DFT results

Crystal; Space group; System; Method; Remark; Overall reaction energy per removed atom [eV]
HfF4(100) + 1 HfF4 unit; -; reaction Hf* + 4 F* + 3 HCl(g) → HfFCl3(g) + 3 HF(g) at the added Hf atom (originally bonded to 6 F), 1.52 nm² surface cell; ωB97M-V//r²SCAN+rVV10; r2SCAN+rVV10 missed its lab check on which materials etch; 2.72
5-coordinate surface site on α-AlF3(01-12); -; reaction Al* + 3 F* + CO(g) → Al vacancy + AlF3(CO)(g) at a top Al atom (originally bonded to 5 F), 1.92 nm² surface cell; RPBE//r²SCAN+rVV10; not checked against measurements; 2.73
bulk solid Al2O3; R-3c; etch reaction 1/2 Al2O3(s) + 3 HCl(g) + 2 PMe3(g) → AlCl3(PMe3)2(g) + 1.5 H2O(g); HSE06-D3(BJ)//r²SCAN+rVV10; only r2SCAN+rVV10 has a lab check's verdict; -1.06